[r2SCAN] ordered In0.5Ga0.5Se (P-1, no. 2): bulk modulus B = 18 GPa